{"formula": "hexagonal Sc₃NiCu₂Al₃", "sg": "No. 189", "xc": "r²SCAN", "Sc 3d PDOS per atom integrated over occupied states": 1.9, "barycentre of the filled part of the Sc 3d band referenced to the Fermi energy [eV]": -1.84, "Ni 3d PDOS per atom integrated over occupied states": 8.9, "barycentre of the filled part of the Ni 3d band referenced to the Fermi energy [eV]": -2.10, "Cu 3d PDOS per atom integrated over occupied states": 9.6, "barycentre of the filled part of the Cu 3d band referenced to the Fermi energy [eV]": -3.53}
{"formula": "rhombohedral NaAgSn₂I₆", "sg": "No. 146", "xc": "r2SCAN+rVV10", "Ag 4d PDOS per atom integrated over occupied states": 9.9, "DOS-weighted average of E − E_VBM over occupied Ag 4d states [eV]": -3.39, "Sn 5s PDOS per atom integrated over occupied states": 2.0, "DOS-weighted average of E − E_VBM over occupied Sn 5s states [eV]": -6.01, "Sn 5p PDOS per atom integrated over occupied states": 1.7, "I 5p PDOS per atom integrated over occupied states": 5.4}